Computed values

crystal; theory; remark; result
Hf on InGaAs2(110); r2SCAN with HSE06 band edges; "this method failed a lab check: a barrier's change between two contacts on one III–V crystal; this method failed a lab check: a barrier's change between two nitrides or other such compounds on Si or Ge"; "Ec − EF at the interface -0.05 eV; EF − Ev at the interface 0.57 eV"
film of La₃In on CdS (101̄0); r²SCAN; -; interfacial energy -2.59 J/m2